With r2SCAN with semicore states, we obtain for an O atom (bonded to 2 In and 2 Zn at 1.98 to 2.16 Å) in low-density a-InGaZnO4 model with ρ = 4.75 g·cm⁻³ (quenched sample no. 6, free of defects) (remark: such values missed their lab check; a learned potential made the glass) an oxygen-17 quadrupolar coupling C_Q of 2.11 MHz.